[vdW-DF3-opt1] WTi8 (space group I4/mmm, no. 139) (remark: doubtful: it includes the strain energy of another functional's geometry): ΔE_f = 0.07 eV atom⁻¹
[r2SCAN] NbCo3Si4 (space group R3, no. 146): ΔE_f = -0.24 eV atom⁻¹
[rMS-RPBEl] Hf4NbCrN6 (space group Amm2, no. 38) (remark: doubtful: it includes the strain energy of another functional's geometry): ΔE_f = -1.25 eV atom⁻¹
[PBEsol] Pt5Al (space group P4/mmm, no. 123): ΔE_f = -0.39 eV atom⁻¹
[PET-OMat-S (machine-learned potential)] TaPd7 (space group Fm-3m, no. 225): ΔE_f = -0.27 eV atom⁻¹
[optB88-vdW] Sn7Ge4Si (space group P3m1, no. 156) (remark: doubtful: it includes the strain energy of another functional's geometry): ΔE_f = 0.09 eV atom⁻¹
[r2SCAN] MgZn4S4Te (space group Imm2, no. 44): ΔE_f = -0.96 eV atom⁻¹
[SG4] HgZrF6 (space group P-31c, no. 163) (remark: doubtful: it relaxed to a cell whose proportions differ from the given one's by over 8%): ΔE_f = -2.78 eV atom⁻¹
[PET-OMAD-S (machine-learned potential)] Mg2Zn4S5Te (space group P3, no. 143): ΔE_f = -0.93 eV atom⁻¹
[BEEF-vdW] Be3CdHg3S7 (space group R3m, no. 160) (remark: doubtful: it includes the strain energy of another functional's geometry): ΔE_f = -0.43 eV atom⁻¹
[PET-OMAD-S (machine-learned potential)] Zn7Al (space group Fm-3m): ΔE_f = 0.02 eV atom⁻¹
[HSE06] InAg2SnBi (space group C2/m, no. 12): ΔE_f = 0.06 eV atom⁻¹
[r2SCAN] ScPd2Sb (space group Fm-3m): ΔE_f = -0.86 eV atom⁻¹
[revTPSS] TaGe (space group Immm, no. 71) (remark: doubtful: it includes the strain energy of another functional's geometry): ΔE_f = -0.33 eV atom⁻¹
[rSCAN] Ba4CuAuSb2 (space group P4/mmm, no. 123): ΔE_f = -0.87 eV atom⁻¹
[PBEsol+D3] CuAlTe2 (space group P42/m) (remark: doubtful: it includes the strain energy of another functional's geometry): ΔE_f = -0.06 eV atom⁻¹